Calculated properties

Fe3NiIr2 (Cmmm) | r2SCAN | calculated E_g^SOC 0.00 eV
BaIrPdAs2 (#119) | r2SCAN | calculated E_g^SOC 0.00 eV
Tl2GeAs2Te6 (#147) | r2SCAN+rVV10 | calculated E_g^SOC 0.00 eV
Eu3Lu2Sb3O14 (R-3m) | r2SCAN | calculated E_g^SOC 0.00 eV
Fe4Pt5Al (#123) | r2SCAN | calculated E_g^SOC 0.00 eV
Nb3WMn4 (#47) | r2SCAN | calculated E_g^SOC 0.00 eV
Au2AlTe3 (#9) | HSE06 | calculated E_g^SOC 0.00 eV
SrAg4Sb2 (#166) | HSE06 | calculated E_g^SOC 0.00 eV
Ca2Ag6Sn (#12) | r2SCAN | calculated E_g^SOC 0.00 eV
La2ZrPt4Ge3 (#115) | r2SCAN | calculated E_g^SOC 0.00 eV
Re3P4 (C2/m) | r2SCAN | calculated E_g^SOC 0.00 eV
LaYTeS (#160) | HSE06 | calculated E_g^SOC 0.00 eV
La3SbN (#65) | r2SCAN+rVV10 | calculated E_g^SOC 0.00 eV
HfRhP (#62) | r2SCAN | calculated E_g^SOC 0.00 eV
AgNbTe2 (#8) | HSE06 | calculated E_g^SOC 0.00 eV
Ba3Au2As4 (#12) | r2SCAN+rVV10 | calculated E_g^SOC 0.00 eV